{"formula": "VLi9As4", "sg": "#35", "xc": "PBE", "total magnetic moment per atom [Bohr magnetons per atom]": 0.1}
{"formula": "Be3Sc2C3", "sg": "#194", "xc": "PBE", "calculated energy gap [eV]": 0.0}
{"formula": "PtNi2O4", "sg": "#65", "case": "double counting: following, kelvin: 600", "xc": "PBEsol+DMFT at 600 K", "magnetic-ion share of the DMFT DOS at the gap edge where that share is smaller (0 if gapless or if a wide band sets the gap) [%]": 0.0}
{"formula": "MnLi3Cl5", "sg": "#10", "xc": "r²SCAN+U", "volume per atom [A^3/atom]": 20}